Computed values

monoclinic hafnium oxide, W–vacancy complex (W(Hf)–V(O)), charge +2, spin 1, on the O site with 3 Hf at a mean 2.08 Å, about C1 symmetry, nucleus: Hf with 7 O at 2.04 to 2.23 Å, 3.37 Å from the atom with the most spin by DD-PBE0 on HSE06 geometries (remark: hardly checked against measurements for such a metal; the isotropic part lacks core polarization) => Hf-177 isotropic HFCC 13.8 MHz, axial part (A∥ − A_iso)/2 of the ¹⁷⁷Hf hyperfine tensor 0.47 MHz